Simulation summary

compound  space group  system  observed  method  remark  γ_surf [J/m^2]
HfZr2N3  P-3m1  (10-10) surface, 8.3 Å film  -  vdW-DF-cx  doubtful: it includes the strain energy of another functional's geometry  3.11
InN(10-10) surface  -  12.3 Å thick layer  -  MACE-MPA-0+D3(BJ) (machine-learned potential)  -  1.57
HP3-SiS2(110) surface  -  9.5 Å thick layer  -  MS2  doubtful: it includes the strain energy of another functional's geometry  0.70
ZrPtSi2(100) surface  Pmn2_1  8.1 Å thick layer  -  DFT-LDA  doubtful: it includes the strain energy of another functional's geometry  1.47
HfTi5N6  C2/m  (100) surface, 9.0 Å film  -  GGA-PBE  doubtful: it includes the strain energy of another functional's geometry  2.76
AgNiAl(110) surface  I4mm  4.2 Å thick layer  -  r²SCAN  doubtful: it includes the strain energy of another functional's geometry  1.39
LiInO2(100) surface  I4_1/amd  4.3 Å thick layer  -  GGA-PBE  doubtful: it includes the strain energy of another functional's geometry  0.62
In2PSb(11-20) surface  R-3m  6.0 Å thick layer  -  GGA-PBE  -  0.48
cotunnite-type SrH2(001) surface  -  18.0 Å thick layer  -  r²SCAN  -  0.61
ferroelectric LiNbO3(11-20) surface  -  5.1 Å thick layer  -  r²SCAN  doubtful: it includes the strain energy of another functional's geometry  1.01
CoNiSi2  Pmm2  (110) surface, 8.6 Å film  -  GGA-PBEsol  -  1.50
AgCrS2  R3m  (11-20) surface, 6.9 Å film  -  GGA-PBEsol  -  0.73
La2CoNi  R3m  (11-20) surface, 4.0 Å film  -  GGA-PBE  doubtful: the cell's symmetry or starting geometry may have kept it from a lower structure  0.95
NaHS(110) surface  P2_1/m  8.7 Å thick layer  -  DFT-LDA  -  0.23
TaMoN2(10-10) surface  P-3m1  7.5 Å thick layer  -  vdW-DF  doubtful: it includes the strain energy of another functional's geometry  2.07
CdZn4Se5(11-20) surface  R3m  6.2 Å thick layer  -  GGA-PBE  -  0.31
Ga2AlAs2Sb(11-20) surface  P3m1  4.2 Å thick layer  -  GGA-PBE  -  0.42
PdSe2  Pa-3  (100) surface, 12.4 Å film  -  DFT-LDA  -  0.45
Rh  Fm-3m  (111) surface, 15.3 Å film  -  revPBE  doubtful: it includes the strain energy of another functional's geometry  1.82
Sc4AlN5(110) surface  C2/m  8.8 Å thick layer  -  SCAN  doubtful: it includes the strain energy of another functional's geometry  3.03
MnP-type ZrTe  Pnma  (100) surface, 3.7 Å film  -  MACE-MPA-0 (machine-learned potential)  -  1.12
OsCoSb4(110) surface  P2/m  8.5 Å thick layer  -  PET-OMat-S (machine-learned potential)  -  0.81
BeO(100) surface  P4_2/mnm  11.5 Å thick layer  -  r²SCAN  -  0.98
CaAlAs  P3m1  (11-20) surface, 7.9 Å film  -  r²SCAN  doubtful: it includes the strain energy of another functional's geometry  0.76
WGeSi(100) surface  C2/m  16.0 Å thick layer  -  r²SCAN  doubtful: it includes the strain energy of another functional's geometry  2.09
CsNaF2(11-20) surface  R-3m  3.8 Å thick layer  -  GGA-PBE  -  0.08
InP(110) surface  -  10.5 Å thick layer  surface energy = 0.86 J/m² ((110) face, fracture surface energy)  PET-MAD-S 1.6 (machine-learned potential)  -  0.73
LiRuGa2  Fm-3m  (110) surface, 8.6 Å film  -  GGA-PBEsol  doubtful: it includes the strain energy of another functional's geometry  1.16
WC-type WN(11-20) surface  -  5.7 Å thick layer  -  vdW-DF-C09  doubtful: it includes the strain energy of another functional's geometry  2.47
GaN(10-10) surface  -  5.6 Å thick layer  -  GGA-PBE  -  1.40
MoSi3C4(11-20) surface  P3m1  4.6 Å thick layer  -  PET-OMat-S (machine-learned potential)  -  2.22
CdSb2(100) surface  Pna2_1  5.7 Å thick layer  -  PBE+D3(BJ)  doubtful: it includes the strain energy of another functional's geometry  0.39